Relaxed structures from a DFT study of interstitial H near the interface of Si3N4 on the polar faces of GaN

They can include metastable forms and reference structures, such as a clean host or a free molecule. Learned potentials proposed many of the starting structures, and made any amorphous part.

A periodic cell (Ga75H22N146Si50, net moment 1 μB), relaxed in HSE06:
293
Lattice="11.4786 0 0 -0.4415 11.4701 0 -0.2932 -0.2245 23.9293" pbc="T T T"
H 7.248 10.309 0.025
N 10.159 1.234 0.45
N 0.027 6.633 0.538
N 9.181 4.407 0.685
N 6.993 1.969 0.816
N 3.838 2.718 0.837
N 0.76 3.57 0.835
N 6.13 4.985 0.759
N 2.165 8.863 0.837
N 10.537 9.641 0.792
N 4.303 11.093 0.778
N 1.685 0.437 0.862
N 3.055 5.782 0.882
N 8.304 7.363 0.929
N 5.265 8.084 0.9
N 7.417 10.408 1.013
Ga 8.738 2.504 1.256
Ga 9.231 10.977 1.324
Ga 0.402 1.686 1.363
Ga 5.69 3.178 1.408
Ga 10.949 4.879 1.413
Ga 4.753 6.267 1.415
Ga 1.779 7.035 1.364
Ga 10.133 7.845 1.351
Ga 0.84 10.188 1.397
Ga 6.529 0.275 1.452
Ga 3.375 0.906 1.455
Ga 2.581 4.088 1.465
Ga 7.844 5.567 1.455
Ga 3.916 9.343 1.496
Ga 6.999 8.62 1.564
N 0.355 1.75 3.34
N 8.798 2.512 3.272
N 10.967 4.84 3.335
N 10.106 7.855 3.313
N 9.22 10.946 3.303
N 6.534 0.203 3.405
N 3.477 0.955 3.406
N 5.655 3.269 3.369
N 2.57 4.008 3.408
N 7.875 5.557 3.376
N 4.817 6.325 3.385
N 1.691 7.099 3.351
N 3.91 9.372 3.415
N 0.814 10.131 3.369
N 7.003 8.621 3.467
Ga 1.683 0.46 3.986
Ga 10.092 1.245 3.995
Ga 7.013 2.004 3.958
Ga 3.903 2.741 4.027
Ga 0.803 3.518 3.997
Ga 9.21 4.276 3.98
Ga 6.103 5.038 4.02
Ga 3.025 5.815 3.976
Ga -0.051 6.61 4.014
Ga 8.351 7.341 4.016
Ga 2.123 8.869 4.024
Ga 10.53 9.655 3.98
Ga 7.457 10.435 4.011
Ga 5.23 8.091 4.059
Ga 4.345 11.165 4.059
N 7.011 1.996 5.932
N 9.214 4.284 5.931
N 3.025 5.818 5.942
N 10.529 9.658 5.94
N 1.69 0.468 5.961
N 10.095 1.234 5.959
N 3.906 2.752 5.976
N 0.811 3.522 5.953
N 6.117 5.042 5.962
N -0.064 6.594 5.959
N 8.344 7.353 5.957
N 5.229 8.106 5.993
N 2.132 8.886 5.971
N 7.457 10.424 5.963
N 4.345 11.169 6.002
Ga 6.562 0.219 6.601
Ga 3.448 0.976 6.622
Ga 0.382 1.742 6.622
Ga 8.766 2.502 6.588
Ga 5.677 3.253 6.592
Ga 2.583 4.037 6.59
Ga 10.978 4.802 6.584
Ga 7.886 5.562 6.565
Ga 4.786 6.31 6.599
Ga 1.714 7.096 6.592
Ga 10.104 7.887 6.598
Ga 7.006 8.634 6.578
Ga 3.897 9.381 6.614
Ga 0.812 10.162 6.62
Ga 9.218 10.923 6.614
N 8.765 2.507 8.544
N 5.673 3.248 8.544
N 2.59 4.036 8.546
N 10.988 4.81 8.532
N 7.883 5.575 8.502
N 4.794 6.302 8.546
N 1.72 7.101 8.534
N 10.109 7.914 8.546
N 7.001 8.639 8.523
N 6.551 0.206 8.563
N 3.45 0.979 8.578
N 0.395 1.745 8.597
N 3.896 9.368 8.554
N 0.82 10.162 8.591
N 9.219 10.925 8.577
Ga 9.208 4.312 9.13
Ga -0.052 6.615 9.136
Ga 8.337 7.365 9.122
Ga 5.239 8.095 9.143
Ga 10.097 1.243 9.204
Ga 6.998 1.989 9.192
Ga 3.902 2.764 9.212
Ga 0.841 3.544 9.211
Ga 6.131 5.029 9.157
Ga 3.019 5.816 9.198
Ga 2.137 8.872 9.223
Ga 7.446 10.409 9.19
Ga 4.322 11.153 9.179
Ga 1.711 0.457 9.283
Ga 10.549 9.685 9.277
N 8.345 7.385 11.038
N 9.202 4.348 11.056
N 6.147 4.994 11.108
N 3.016 5.825 11.143
N -0.058 6.655 11.056
N 5.252 8.059 11.081
N 4.283 11.103 11.115
N 10.086 1.261 11.158
N 6.999 1.97 11.16
N 3.901 2.772 11.168
N 0.848 3.596 11.192
N 2.15 8.846 11.182
N 7.434 10.405 11.162
N 1.726 0.445 11.272
N 10.557 9.742 11.297
Ga 10.961 4.892 11.648
Ga 6.481 0.166 11.723
Ga 8.78 2.573 11.707
Ga 7.875 5.631 11.718
Ga 4.806 6.263 11.708
Ga 10.091 7.907 11.731
Ga 7.003 8.595 11.71
Ga 0.391 1.799 11.842
Ga 5.672 3.228 11.776
Ga 1.677 7.065 11.818
Ga 3.935 9.29 11.754
Ga 9.139 11.007 11.849
Ga 3.5 0.98 11.859
Ga 2.615 4.076 11.916
Ga 0.93 10.117 12.006
H 0.111 0.434 13.399
H 3.786 1.14 13.452
H -0.552 11.165 13.46
N 6.084 0.004 13.551
N 8.939 2.947 13.561
N 10.795 5.199 13.585
N 8.088 5.775 13.635
N 5.017 6.093 13.604
N 9.995 7.819 13.63
N 6.981 8.274 13.599
N 1.397 7.127 13.741
N 4.058 8.669 13.748
N 2.945 4.279 13.796
N 5.565 3.132 13.867
N 8.985 0 13.96
H -0.017 4.533 13.999
N 1.572 9.803 13.981
H 6.533 3.375 14.1
Si 9.155 4.571 14.081
H 4.262 9.602 14.134
Si 8.401 7.416 14.154
Si 5.495 7.6 14.198
Si -0.222 6.836 14.266
H 0.455 2.639 14.441
Si 4.547 4.643 14.357
Si 2.384 8.329 14.489
H 9.263 10.961 14.514
Si 5.562 1.331 14.573
Si 6.927 11.186 14.633
Si 8.809 1.715 14.728
N 0.548 3.379 15.139
N 7.222 1.38 15.29
Si 2.169 3.9 15.261
Si 0.887 10.576 15.274
N 1.495 0.792 15.509
N 9.209 4.318 15.745
N 10.664 10.616 15.722
N 3.354 2.726 15.839
N 4.634 0.449 15.906
N 10.091 1.821 15.911
N 5.692 7.637 15.909
N 8.466 7.86 15.861
N 6.568 10.169 15.931
N -0.397 6.782 16.016
N 4.688 4.818 16.089
Si 10.613 3.444 16.165
N 2.802 8.029 16.179
Si -0.12 0.781 16.303
Si 3 1.166 16.279
H 9.057 5.102 16.364
N 1.936 5.24 16.397
Si 7.031 8.585 16.441
Si 9.802 7.58 16.904
Si 4.375 7.915 16.904
N 1.296 10.027 16.916
Si 5.256 10.858 16.923
Si 4.516 3.326 16.98
H 6.391 2.033 17.059
Si 3.431 5.383 17.202
Si 0.483 5.74 17.153
Si -0.354 10.185 17.333
N 4.244 9.562 17.533
N 11.065 4.198 17.608
Si 2.513 9.15 17.609
N 5.668 2.338 17.716
H 6.807 6.045 17.844
N 2.573 1.351 17.925
N -0.145 0.306 18.026
N 10.308 8.898 17.959
N 9.397 6.423 18.091
N 4.055 6.685 18.102
N 6.835 0.112 18.177
N 3.485 3.992 18.2
N 7.081 8.762 18.155
H 2.031 0.61 18.341
N 0.601 6.733 18.588
H 8.727 2.134 18.7
Si 7.926 5.984 18.798
Si 2.666 2.719 18.94
Si 7.36 10.354 18.881
Si 10.058 3.88 19.048
N 9.645 2.2 19.126
Si 5.89 1.269 19.152
N 8.352 4.419 19.338
N 2.105 8.834 19.341
Si 10.358 0.676 19.435
Si 10.564 6.505 19.376
N 8.97 10.664 19.507
Si 6.497 8.116 19.718
Si 10.1 9.287 19.652
Si 4.271 6.266 19.823
Si 1.599 7.253 19.938
N 4.971 -0.079 19.955
N 1.298 3.02 19.972
N 3.815 2.28 20.116
N 10.927 4.967 20.074
N 5.423 4.893 20.175
N 7.493 6.851 20.249
N 2.56 5.849 20.272
N 9.891 7.761 20.325
N 4.891 7.915 20.269
N 6.633 9.745 20.319
N 6.394 2.471 20.361
Si 7.106 4.037 20.436
N 2.134 0.31 20.508
Si 1.121 4.649 20.613
N -0.032 9.88 20.598
Si 1.715 10.053 20.581
Si 3.768 0.721 20.801
Si 4.892 3.354 20.755
Si 4.778 9.731 20.803
N 10.987 0.926 21.148
Si 1.128 1.593 21.058
H -0.386 10.695 21.113
N 0.692 7.352 21.548
Si 8.685 7.36 21.472
H 0.149 8.213 21.499
N 3.137 9.88 21.672
Si 7.258 10.083 21.916
N 8.368 0.269 22.159
N 7.36 4.294 22.173
N 0.767 4.823 22.321
N 8.193 8.731 22.322
N 4.514 3.625 22.412
N 9.54 6.017 22.363
N 5.527 10.14 22.402
H 7.565 0.811 22.494
N 4.07 0.932 22.475
Si 9.804 1.251 22.512
N 1.672 2.296 22.54
N 10.117 3.025 22.528
H 5.484 6.111 22.557
Si -0.173 6.228 22.643
Si 8.965 4.388 22.838
Si 5.783 4.715 22.936
Si 3.424 2.4 23.045
Si 0.375 3.347 23.043
Si 4.051 10.824 22.957
H 1.929 8.643 23.747
H 10.177 9.403 23.703
H 7.96 7.301 23.85
H 5.012 7.916 23.812

A periodic cell (Ga75H22N146Si50, charge -1), relaxed in HSE06:
293
Lattice="11.4786 0 0 -0.4415 11.4701 0 -0.2932 -0.2245 23.9293" pbc="T T T"
H 7.24 10.309 0.024
N 10.169 1.228 0.45
N 0.034 6.626 0.548
N 9.191 4.404 0.681
N 7.003 1.964 0.819
N 3.85 2.715 0.839
N 0.768 3.562 0.842
N 6.142 4.98 0.756
N 2.174 8.856 0.838
N 10.545 9.635 0.792
N 4.318 11.085 0.784
N 1.694 0.43 0.865
N 3.063 5.776 0.885
N 8.312 7.358 0.927
N 5.272 8.077 0.898
N 7.424 10.402 1.011
Ga 8.747 2.5 1.253
Ga 9.237 10.97 1.321
Ga 0.41 1.678 1.366
Ga 5.701 3.175 1.409
Ga 10.956 4.873 1.416
Ga 4.763 6.259 1.413
Ga 1.787 7.029 1.368
Ga 10.14 7.839 1.354
Ga 0.847 10.18 1.396
Ga 6.539 0.271 1.457
Ga 3.387 0.901 1.452
Ga 2.59 4.081 1.466
Ga 7.854 5.562 1.454
Ga 3.925 9.336 1.497
Ga 7.006 8.615 1.561
N 0.358 1.743 3.341
N 8.802 2.508 3.271
N 10.97 4.834 3.337
N 10.109 7.848 3.314
N 9.223 10.939 3.3
N 6.539 0.197 3.407
N 3.482 0.948 3.404
N 5.661 3.264 3.369
N 2.575 4.001 3.408
N 7.88 5.551 3.376
N 4.823 6.318 3.384
N 1.696 7.091 3.352
N 3.915 9.364 3.415
N 0.818 10.122 3.367
N 7.008 8.614 3.464
Ga 1.688 0.453 3.986
Ga 10.094 1.239 3.995
Ga 7.018 1.998 3.963
Ga 3.908 2.735 4.028
Ga 0.806 3.512 3.999
Ga 9.214 4.27 3.985
Ga 6.108 5.031 4.025
Ga 3.031 5.808 3.979
Ga -0.048 6.603 4.016
Ga 8.354 7.335 4.022
Ga 2.127 8.862 4.026
Ga 10.533 9.648 3.981
Ga 7.46 10.427 4.014
Ga 5.236 8.083 4.062
Ga 4.35 11.158 4.059
N 7.01 1.989 5.933
N 9.213 4.277 5.934
N 3.027 5.81 5.942
N 10.526 9.65 5.936
N 1.689 0.46 5.957
N 10.091 1.227 5.953
N 3.908 2.745 5.974
N 0.81 3.518 5.951
N 6.117 5.035 5.965
N -0.065 6.588 5.958
N 8.343 7.346 5.96
N 5.232 8.096 5.993
N 2.133 8.877 5.97
N 7.455 10.415 5.961
N 4.348 11.161 5.998
Ga 6.564 0.211 6.609
Ga 3.45 0.968 6.619
Ga 0.377 1.736 6.62
Ga 8.764 2.495 6.597
Ga 5.678 3.245 6.6
Ga 2.583 4.029 6.595
Ga 10.977 4.796 6.59
Ga 7.885 5.555 6.575
Ga 4.786 6.302 6.61
Ga 1.714 7.085 6.595
Ga 10.103 7.88 6.607
Ga 7.006 8.628 6.591
Ga 3.899 9.373 6.615
Ga 0.808 10.152 6.62
Ga 9.214 10.916 6.618
N 8.758 2.5 8.546
N 5.67 3.239 8.548
N 2.587 4.029 8.545
N 10.984 4.807 8.533
N 7.877 5.568 8.509
N 1.717 7.087 8.531
N 10.105 7.906 8.549
N 6.997 8.633 8.531
N 3.897 9.359 8.548
N 6.55 0.198 8.565
N 3.45 0.97 8.566
N 0.382 1.741 8.582
N 4.789 6.293 8.555
N 0.81 10.148 8.582
N 9.208 10.918 8.568
Ga 9.205 4.303 9.141
Ga -0.054 6.611 9.149
Ga 8.333 7.358 9.135
Ga 10.085 1.227 9.216
Ga 6.993 1.979 9.208
Ga 3.897 2.754 9.218
Ga 0.835 3.536 9.214
Ga 6.127 5.018 9.174
Ga 3.013 5.805 9.214
Ga 5.235 8.087 9.159
Ga 2.137 8.86 9.211
Ga 7.446 10.405 9.221
Ga 4.321 11.145 9.184
Ga 1.702 0.452 9.256
Ga 10.53 9.687 9.292
N 8.34 7.378 11.047
N 10.07 1.249 11.15
N 9.2 4.345 11.061
N 6.14 4.98 11.123
N -0.056 6.65 11.069
N 5.242 8.047 11.094
N 4.274 11.095 11.111
N 1.701 0.442 11.214
N 6.992 1.96 11.17
N 3.891 2.758 11.166
N 0.837 3.578 11.176
N 3.004 5.81 11.16
N 2.153 8.83 11.155
N 7.426 10.4 11.176
N 10.525 9.742 11.288
Ga 8.777 2.563 11.725
Ga 10.963 4.88 11.657
Ga 7.872 5.624 11.73
Ga 4.797 6.249 11.725
Ga 10.089 7.911 11.737
Ga 6.997 8.595 11.719
Ga 6.471 0.156 11.756
Ga 0.365 1.764 11.788
Ga 5.659 3.205 11.793
Ga 1.679 7.07 11.843
Ga 3.925 9.289 11.769
Ga 3.468 0.958 11.851
Ga 2.597 4.052 11.925
Ga 0.903 10.105 11.925
Ga 9.111 11.031 11.998
H 0.332 1.856 13.324
H 3.611 1.086 13.432
H -0.34 11.282 13.394
N 6.014 -0.035 13.574
N 8.932 2.965 13.571
N 10.807 5.208 13.593
N 8.1 5.788 13.64
N 4.999 6.072 13.623
N 10.009 7.836 13.643
N 6.975 8.26 13.607
N 8.925 0.058 13.847
N 2.922 4.236 13.813
N 1.41 7.177 13.769
N 4.057 8.68 13.767
N 5.539 3.094 13.871
N 1.582 9.846 13.905
H -0.012 4.545 14.03
H 6.508 3.328 14.114
Si 9.156 4.577 14.096
H 4.305 9.618 14.121
Si 8.411 7.424 14.158
Si 5.485 7.586 14.207
Si -0.203 6.843 14.274
Si 4.527 4.604 14.356
H 0.403 2.688 14.468
Si 2.37 8.416 14.527
Si 5.571 1.283 14.629
Si 0.506 10.911 14.554
Si 6.956 11.171 14.575
Si 8.807 1.646 14.656
N 0.515 3.41 15.186
N 7.217 1.355 15.296
Si 2.161 3.841 15.293
N 1.367 0.792 15.505
H 9.812 10.16 15.471
N 10.701 10.567 15.743
N 9.198 4.355 15.763
N 4.619 0.392 15.941
N 10.038 1.822 15.92
N 3.291 2.604 15.86
N 5.699 7.615 15.919
N 8.507 7.898 15.864
N 6.597 10.159 15.912
N -0.369 6.78 16.024
N 4.665 4.727 16.084
Si 10.576 3.448 16.184
N 2.785 8.117 16.219
Si 2.908 1.007 16.331
Si -0.179 0.811 16.355
N 1.958 5.222 16.41
H 9.085 5.159 16.362
Si 7.041 8.583 16.437
Si 9.857 7.611 16.908
Si 4.373 7.906 16.911
Si 5.292 10.831 16.919
Si 4.461 3.229 16.97
H 6.384 2.009 17.052
Si 3.456 5.341 17.207
Si 0.507 5.727 17.16
N 1.553 10.362 17.228
Si -0.07 10.224 17.387
N 11.053 4.197 17.627
N 4.349 9.518 17.603
N 5.66 2.3 17.717
Si 2.601 9.226 17.693
H 6.834 6.056 17.842
N 10.463 8.939 17.916
N -0.17 0.32 18.015
N 2.524 1.37 17.96
N 9.424 6.463 18.095
N 4.074 6.653 18.094
N 6.876 0.097 18.181
N 3.491 3.964 18.21
N 7.131 8.748 18.156
H 2.16 0.576 18.46
N 0.636 6.711 18.606
H 8.753 2.129 18.675
Si 7.956 5.998 18.792
Si 7.393 10.338 18.881
Si 2.65 2.724 18.961
Si 5.925 1.247 19.139
Si 10.07 3.876 19.067
N 9.643 2.195 19.159
N 8.366 4.426 19.329
Si 10.363 0.67 19.439
Si 10.594 6.505 19.38
N 2.189 8.781 19.412
N 9 10.642 19.506
Si 10.157 9.29 19.609
Si 6.52 8.109 19.712
Si 4.29 6.255 19.817
N 4.991 -0.077 19.962
N 1.283 3.016 19.995
Si 1.636 7.228 19.961
N 10.932 4.969 20.094
N 3.789 2.289 20.153
N 5.44 4.888 20.175
N 6.4 2.468 20.348
N 2.585 5.82 20.296
N 7.521 6.85 20.251
N 9.92 7.776 20.309
N 4.919 7.898 20.274
N 6.653 9.736 20.318
Si 7.114 4.038 20.421
N 2.161 0.293 20.543
Si 1.129 4.642 20.629
N 0.01 9.876 20.575
Si 1.755 10.031 20.592
Si 4.901 3.349 20.748
Si 3.791 0.725 20.814
Si 4.803 9.722 20.806
Si 1.145 1.579 21.071
H -0.353 10.683 21.095
N 11.003 0.912 21.155
Si 8.715 7.371 21.46
H 0.168 8.201 21.5
N 0.708 7.339 21.566
N 3.172 9.871 21.696
Si 7.285 10.077 21.913
N 8.386 0.268 22.152
N 7.377 4.287 22.164
N 0.778 4.817 22.338
N 8.222 8.732 22.327
N 4.536 3.622 22.413
N 9.554 6.021 22.364
N 5.559 10.138 22.407
H 7.578 0.811 22.471
N 4.102 0.93 22.489
Si 9.82 1.245 22.509
N 10.132 3.02 22.53
N 1.688 2.288 22.554
H 5.507 6.108 22.557
Si -0.162 6.223 22.651
Si 8.979 4.388 22.831
Si 5.802 4.71 22.931
Si 3.444 2.398 23.045
Si 0.388 3.338 23.05
Si 4.081 10.819 22.962
H 1.938 8.635 23.748
H 10.178 9.392 23.703
H 7.973 7.295 23.847
H 5.019 7.909 23.81

A periodic cell (Ga75H22N146Si50, charge -1), relaxed in HSE06:
293
Lattice="11.4786 0 0 -0.4415 11.4701 0 -0.2932 -0.2245 23.9293" pbc="T T T"
H 7.241 10.311 0.024
N 10.169 1.229 0.451
N 0.035 6.626 0.547
N 9.191 4.404 0.68
N 7.004 1.965 0.822
N 3.85 2.715 0.837
N 0.769 3.562 0.841
N 6.142 4.98 0.754
N 2.175 8.857 0.837
N 10.546 9.635 0.791
N 4.319 11.086 0.783
N 1.695 0.431 0.869
N 3.064 5.776 0.888
N 8.312 7.358 0.926
N 5.273 8.078 0.897
N 7.425 10.403 1.011
Ga 8.75 2.499 1.249
Ga 10.141 7.838 1.349
Ga 9.238 10.972 1.318
Ga 3.388 0.901 1.449
Ga 0.41 1.679 1.362
Ga 5.7 3.175 1.405
Ga 10.957 4.873 1.412
Ga 4.764 6.259 1.41
Ga 1.787 7.029 1.364
Ga 0.848 10.18 1.393
Ga 6.538 0.271 1.454
Ga 2.59 4.08 1.463
Ga 7.854 5.561 1.45
Ga 3.925 9.337 1.493
Ga 7.007 8.615 1.558
N 0.36 1.743 3.341
N 8.804 2.506 3.271
N 10.972 4.833 3.336
N 10.11 7.847 3.313
N 9.225 10.938 3.3
N 6.54 0.196 3.407
N 3.484 0.948 3.403
N 5.661 3.263 3.369
N 2.576 4 3.408
N 7.881 5.55 3.374
N 4.825 6.317 3.383
N 1.697 7.091 3.351
N 3.917 9.364 3.413
N 0.82 10.121 3.367
N 7.009 8.613 3.463
Ga 1.69 0.452 3.982
Ga 10.096 1.238 3.992
Ga 7.019 1.998 3.958
Ga 3.909 2.734 4.026
Ga 0.808 3.511 3.996
Ga 9.216 4.269 3.98
Ga 6.109 5.031 4.021
Ga 3.032 5.807 3.975
Ga -0.046 6.602 4.013
Ga 8.356 7.334 4.017
Ga 2.128 8.861 4.023
Ga 10.535 9.647 3.978
Ga 7.462 10.427 4.01
Ga 5.236 8.083 4.059
Ga 4.351 11.157 4.058
N 7.012 1.988 5.931
N 9.216 4.276 5.931
N 3.029 5.809 5.94
N 10.53 9.648 5.936
N 1.693 0.459 5.955
N 10.095 1.225 5.954
N 3.909 2.744 5.975
N 0.813 3.515 5.951
N 6.119 5.034 5.963
N -0.061 6.585 5.956
N 8.345 7.343 5.957
N 5.233 8.095 5.992
N 2.136 8.875 5.969
N 7.457 10.413 5.961
N 4.349 11.159 5.999
Ga 6.565 0.209 6.604
Ga 3.451 0.967 6.619
Ga 0.383 1.734 6.618
Ga 8.767 2.494 6.59
Ga 5.679 3.244 6.596
Ga 2.585 4.028 6.593
Ga 10.98 4.794 6.587
Ga 7.887 5.553 6.57
Ga 4.788 6.301 6.606
Ga 1.717 7.084 6.592
Ga 10.106 7.876 6.6
Ga 7.008 8.625 6.585
Ga 3.901 9.371 6.614
Ga 0.814 10.152 6.617
Ga 9.218 10.913 6.613
N 8.761 2.498 8.541
N 5.672 3.238 8.545
N 2.59 4.027 8.544
N 10.988 4.801 8.531
N 7.88 5.564 8.506
N 1.72 7.087 8.531
N 10.108 7.899 8.543
N 6.999 8.629 8.527
N 3.899 9.357 8.549
N 6.552 0.195 8.564
N 3.451 0.968 8.57
N 0.389 1.736 8.586
N 4.792 6.292 8.552
N 0.819 10.15 8.582
N 9.214 10.913 8.568
Ga 9.208 4.301 9.138
Ga -0.05 6.605 9.146
Ga 8.335 7.354 9.129
Ga 10.09 1.23 9.201
Ga 6.996 1.979 9.199
Ga 3.899 2.753 9.216
Ga 0.84 3.534 9.215
Ga 6.129 5.018 9.169
Ga 3.015 5.805 9.212
Ga 5.236 8.085 9.157
Ga 2.139 8.859 9.219
Ga 7.447 10.399 9.203
Ga 4.321 11.141 9.182
Ga 1.707 0.449 9.271
Ga 10.544 9.673 9.273
N 8.34 7.373 11.041
N 10.071 1.247 11.143
N 9.203 4.338 11.06
N 6.141 4.98 11.117
N -0.053 6.642 11.064
N 5.244 8.048 11.092
N 4.279 11.09 11.114
N 1.713 0.445 11.24
N 6.995 1.958 11.163
N 3.895 2.759 11.167
N 0.841 3.571 11.178
N 3.006 5.811 11.157
N 2.151 8.833 11.162
N 7.436 10.395 11.172
N 10.544 9.723 11.271
Ga 6.476 0.153 11.734
Ga 8.776 2.563 11.719
Ga 10.968 4.875 11.658
Ga 7.873 5.62 11.728
Ga 4.798 6.249 11.725
Ga 10.09 7.894 11.735
Ga 6.997 8.585 11.723
Ga 0.37 1.764 11.806
Ga 5.664 3.21 11.789
Ga 1.679 7.07 11.846
Ga 3.923 9.281 11.777
Ga 3.486 0.962 11.851
Ga 2.599 4.055 11.927
Ga 9.151 10.998 11.877
Ga 0.913 10.107 11.976
H 0.26 1.863 13.334
H 3.743 1.11 13.446
H -0.331 11.257 13.391
N 6.068 -0.019 13.557
N 8.909 2.953 13.571
N 10.8 5.199 13.589
N 8.089 5.777 13.636
N 4.996 6.075 13.62
N 9.996 7.819 13.633
N 6.97 8.257 13.608
N 2.926 4.233 13.811
N 1.401 7.171 13.766
N 4.047 8.682 13.767
N 5.544 3.102 13.859
N 1.566 9.845 13.92
N 8.979 0.002 13.959
H -0.019 4.537 14.033
H 6.511 3.333 14.107
Si 9.154 4.574 14.091
H 4.284 9.613 14.141
Si 8.402 7.415 14.164
Si 5.476 7.588 14.212
Si -0.212 6.84 14.275
Si 4.528 4.608 14.358
H 0.415 2.678 14.492
Si 2.352 8.415 14.533
H 9.248 10.96 14.52
Si 5.517 1.291 14.598
Si 0.465 10.881 14.617
Si 6.918 11.175 14.637
Si 8.784 1.72 14.741
N 0.518 3.427 15.181
N 7.196 1.364 15.292
Si 2.166 3.84 15.295
N 1.374 0.844 15.447
N 10.651 10.586 15.742
N 9.198 4.341 15.758
N 4.611 0.382 15.92
N 10.044 1.835 15.935
N 3.308 2.603 15.852
N 5.679 7.622 15.921
N 8.482 7.857 15.868
N 6.58 10.15 15.932
N -0.373 6.779 16.02
N 4.671 4.728 16.083
Si 10.592 3.454 16.194
N 2.772 8.114 16.22
Si -0.181 0.772 16.336
Si 2.883 1.005 16.31
H 9.061 5.142 16.358
N 1.963 5.224 16.408
Si 7.036 8.566 16.446
Si 9.852 7.625 16.903
Si 4.354 7.911 16.918
Si 5.269 10.83 16.933
Si 4.464 3.226 16.97
H 6.378 1.997 17.054
Si 3.459 5.34 17.208
Si 0.51 5.735 17.159
N 1.526 10.364 17.194
Si -0.123 10.219 17.304
N 11.058 4.206 17.631
N 4.325 9.523 17.606
N 5.656 2.291 17.716
Si 2.57 9.24 17.684
H 6.833 6.057 17.845
N 2.52 1.368 17.947
N 10.472 8.923 17.925
N -0.168 0.323 18.017
N 9.425 6.464 18.09
N 4.073 6.653 18.096
N 6.869 0.093 18.181
N 3.492 3.961 18.207
N 7.124 8.744 18.16
H 2.115 0.581 18.427
N 0.641 6.708 18.606
H 8.734 2.141 18.727
Si 7.96 6.003 18.79
Si 7.396 10.337 18.88
Si 2.648 2.718 18.954
Si 5.922 1.246 19.144
Si 10.071 3.88 19.071
N 9.645 2.201 19.169
N 8.366 4.429 19.329
Si 10.37 0.669 19.423
Si 10.594 6.511 19.373
N 2.178 8.789 19.408
N 9.001 10.642 19.506
Si 10.17 9.293 19.603
Si 6.519 8.108 19.716
Si 4.287 6.257 19.819
N 4.991 -0.078 19.965
N 1.285 3.017 19.994
Si 1.635 7.233 19.959
N 3.792 2.286 20.146
N 10.932 4.976 20.095
N 5.439 4.889 20.176
N 6.401 2.471 20.347
N 2.585 5.824 20.297
N 7.522 6.85 20.253
N 9.921 7.779 20.309
N 4.917 7.899 20.276
N 6.653 9.736 20.319
Si 7.113 4.043 20.419
N 2.159 0.296 20.54
Si 1.129 4.645 20.625
N 0.007 9.873 20.598
Si 1.747 10.035 20.591
Si 4.9 3.349 20.745
Si 3.788 0.724 20.812
Si 4.801 9.722 20.806
Si 1.142 1.579 21.067
H -0.358 10.679 21.115
N 11.002 0.913 21.156
Si 8.718 7.374 21.458
H 0.172 8.205 21.502
N 0.71 7.341 21.568
N 3.17 9.873 21.695
Si 7.285 10.077 21.911
N 8.386 0.267 22.155
N 7.376 4.288 22.165
N 0.78 4.818 22.337
N 8.22 8.73 22.331
N 4.534 3.622 22.411
N 9.554 6.022 22.365
N 5.559 10.137 22.408
H 7.579 0.807 22.48
N 4.1 0.931 22.487
Si 9.821 1.246 22.5
N 10.131 3.021 22.531
N 1.687 2.288 22.552
H 5.504 6.109 22.558
Si -0.161 6.223 22.646
Si 8.979 4.39 22.829
Si 5.801 4.71 22.927
Si 3.442 2.398 23.041
Si 0.388 3.339 23.046
Si 4.079 10.819 22.958
H 1.938 8.635 23.746
H 10.179 9.393 23.702
H 7.973 7.297 23.846
H 5.02 7.911 23.809
